| compound | symmetry | case | theory | remark | result |
|---|---|---|---|---|---|
| hexagonal NbSe₂ | P6₃/mmc, no. 194 | 2D form, 2 layers thick | PBE+D3(BJ) | - | mean nearest-neighbour distance 2.592 Å; distance between the outermost atomic planes 9.502 Å; mean layer spacing 6.126 Å |
| ZrNCl | R-3m | sheet, 3 layers | r2SCAN meta-GGA | - | ionization energy 6.84 eV |
| orthorhombic SnGeO₄ | Cmmm, no. 65 | aluminum incorporated on the germanium sublattice, 1-in-4 replacement | DFT-LDA | doubtful | total spin magnetic moment of the cell 0.073 μ_B; maximum atom-resolved spin moment 0.010 μ_B |
| monoclinic W₂MoSi₆ | C2/m, no. 12 | neutral silicon vacancy defect (next to 2 Mo, 5 Si and 3 W), supercell size: 27 atoms | r2SCAN meta-GGA | - | mean outward relaxation of the nearest neighbours around the defect -0.015 Å; max. displacement of host atoms 0.105 Å |
| monoclinic NbMoS₄ | Cm, no. 8 | tellurium incorporated on the sulfur sublattice (site 3 of 4), 1-in-24 replacement | optB88-vdW | - | electronic DOS in a window of about ±0.4 eV centered on the Fermi energy 0.530 states/eV per atom |
| monoclinic InBr₃ | C2/m, no. 12 | 2D form, 2 layers thick | DFT (PBE) | - | conduction band minimum below the vacuum level 4.41 eV |
| rhombohedral CdSnTe₂(112̄0) surface | R3̄m, no. 166 | d_slab = 4.4 Å | PET-OMAD-S (machine-learned potential) | - | surface energy γ 0.19 J m-2 |
| rhombohedral Hf₄C₃N | R3̄m, no. 166 | chlorine incorporated on the carbon sublattice (site 2 of 2), 1-in-12 replacement | r2SCAN meta-GGA | doubtful | substitutional energy 2.10 eV |
| rhombohedral ScInN₂ | R3m, no. 160 | - | rev-vdW-DF2 | - | hole effective mass (harmonic mean over directions) 0.950 m0 |
| trigonal CdZn₃S₃Se | P3m1, no. 156 | neutral selenium-on-sulfur antisite defect (next to 3 Cd and 1 Zn), +3% biaxial strain in the (0001) plane of the ordered structure, 32-atom supercell, referenced to the pure elements | PBE+D4 | doubtful: it includes the strain energy of another functional's geometry | formation enthalpy 0.58 eV |
| trigonal Cd₅ZnS₆ | P3m1, no. 156 | neutral sulfur vacancy defect (site 4 of 6), 48 atoms per supercell, pure elements as reference | r2SCAN meta-GGA | - | formation enthalpy 3.44 eV |
| rhombohedral In₃GaO₆ | R3, no. 146 | - | DFT (PBEsol) | - | enthalpy of mixing ΔH_mix from the R3̄c end members In₂O₃ and Ga₂O₃ 19.21 meV per atom |
| orthorhombic Sn₃SiO₈ | Immm, no. 71 | - | DFT (PBEsol) | - | V/N 11.0 A^3/atom |
| orthorhombic ZnAs(0 0 1) surface | Pbca, no. 61 | d_slab = 11.5 Å | DFT (PBE) | - | mean nearest-neighbour distance 2.448 Å; slab thickness between the outermost nuclei 9.482 Å; minimum atomic pair distance r_min 2.404 Å |
| rhombohedral Li₂CdSnGe₂ | R3m, no. 160 | neutral cadmium vacancy defect, 24 atoms per supercell, pure elements as reference | DFT (PBE) | doubtful: it includes the strain energy of another functional's geometry | formation enthalpy 1.15 eV |
| tetragonal Cu₂ZnPbS₄(1 0 0) surface | I4̄, no. 82 | d_slab = 8.3 Å | DFT (PBE) | - | electronic DOS in a window of about ±0.2 eV centered on the Fermi energy 0.489 states/eV per atom |